Na3MnCl6 (space group P21/c) by r2SCAN+U → mean Bader basin volume (Na) 9.6 Å³, mean Bader basin volume (Mn) 9.6 Å³, mean Bader basin volume (Cl) 31.6 Å³
IrSBr (space group Pmmn) by r2SCAN+rVV10 → electron mass (along b) 0.074 m_e, electron mass (along a) 2.4 m_e, electron mass (along c) 15 m_e
Ru2HfIn (space group P4/mmm) by DFT (r2SCAN) → mean Bader charge (Ru) -1.01 e, mean Bader charge (Hf) 1.63 e, mean Bader charge (In) 0.40 e
Cs3TlTe2O8 (space group P-3m1) by DFT (r2SCAN) → nearest neighbours (Te–O) 1.81 Å, nearest neighbours (Tl–O) 2.76 Å, nearest neighbours (Cs–O) 2.84 Å
Nd2Te3 (space group Pnma) by r2SCAN+rVV10 → electron density of states mass 0.38 m_e, effective density of conduction states at 300 K 5.9e+18 per cm³, distance to the next conduction band 0.63 eV, hole mass 0.59 m_e, hole density of states mass 0.72 m_e, effective density of valence states at 300 K 1.5e+19 per cm³
Ba2FeV2O9 (space group P21/m) by r2SCAN+U → elastic constant (C44) 23.9 GPa, elastic constant (C55) 25.7 GPa, elastic constant (C66) 29.2 GPa, elastic constant (C15) 4.1 GPa, elastic constant (C25) -8.1 GPa, elastic constant (C35) 5.5 GPa
CaMnOSe (space group Cmc21) by DFT (r2SCAN) → energy above hull 0.0 meV/atom, cohesive energy 4.79 eV/atom, density 4.04 g/cm³
AsPO5 (space group C2/c) by DFT (r2SCAN) → nearest neighbours (P–O) 1.53 Å, nearest neighbours (As–O) 1.77 Å
Cs2PuBr5Cl (space group I4mm) by hybrid DFT (HSE06) → computed band gap 2.4 eV
TlPbI2Cl (space group Cmcm) by r2SCAN+rVV10 → electrons per atom (filled shells, Tl 6s) 2.0, band centre from the valence band top (filled shells, Tl 6s) -3.82 eV, electrons per atom (filled shells, Tl 6p) 0.9, electrons per atom (filled shells, Pb 6s) 2.0, band centre from the valence band top (filled shells, Pb 6s) -6.80 eV, electrons per atom (filled shells, Pb 6p) 1.5
Sr3Ag4Zn4 (space group Immm) by DFT (r2SCAN) → interband ε2 (0.5 eV) 92, interband ε2 (0.75 eV) 42, interband ε2 (1 eV) 30, interband ε2 (1.25 eV) 26, interband ε2 (1.5 eV) 17, interband ε2 (2 eV) 9.2
Sr2LaSi6 (space group P6/mmm) by DFT (r2SCAN) → interband ε2 (3 eV) 10, interband ε2 (5 eV) 8.7
ZrMo3 (space group P4/mmm) by DFT (r2SCAN) → states at the Fermi level per eV per atom of its element (Zr 4d) 0.47, states at the Fermi level per eV per atom of its element (Mo 4d) 0.64
Y3PS2 (space group Immm) by DFT (r2SCAN) (remark: metallic, and in good metals electrons carry most of the heat) → bulk over shear modulus 1.58, longitudinal sound speed 6.15 km/s, transverse sound speed 3.60 km/s, mean sound speed 4.00 km/s, Debye temperature 426 K, minimum lattice thermal conductivity 0.95 W/(m K)
KLiZn2O3 (space group P42/mnm) by DFT (r2SCAN) → electron effective mass 0.37 m_e
YIrAsO (space group P4/nmm) by DFT (r2SCAN) → interband ε2 (3 eV) 8.9, interband ε2 (5 eV) 7.7